Computed values

| formula | case | functional | remark | result |
|---|---|---|---|---|
| gas-phase reaction SiH3OCH(CH2N(CH3)2)(CH3) → SiH3OC(CH2)(CH3) + HN(CH3)2 | - | r²SCAN+rVV10//PBE0-D3(BJ) | not checked against measurements | reaction enthalpy at 298 K 69.8 kJ/mol |
| gas-phase reaction Ru(dmpd)2 → Ru(CH3C(CH2)CHC(CH2)CH2) + CH3C(CH2)CH2C(CH2)CH3 | dmpd: 2,4-dimethylpentadienyl | PBE0-D3(BJ) | not checked against measurements | reaction enthalpy at 298 K 406.2 kJ/mol; reaction entropy at 298 K and 1 bar 238 J/(mol K) |
| gas-phase ligand exchange WH2Cp2 + Zn(C2H5)2 → WH(C2H5)Cp2 + ZnH(C2H5) | - | r²SCAN-D4//ωB97X-D3(BJ) | not checked against measurements | reaction enthalpy at 298 K 44.9 kJ/mol |
| gas-phase reaction NiBr2 + SiH4 → NiHBr + SiH3Br | - | CCSD(T)//PBE0-D3(BJ) | not checked against measurements; the program warned about an electronic state | reaction enthalpy at 298 K 64.1 kJ/mol |